Computed values

Mg2Hg2ZnS5 (No. 160) / DFT-PBEsol / atomic volume: 23.0 Å^3/atom
ordered Al0.75In0.25O (No. 38) / PBEsol+D3(BJ)-ATM / relative permittivity ε_r (electronic contribution, averaged over directions): 4.596 / zero-frequency electronic refractive index (directional average): 2.144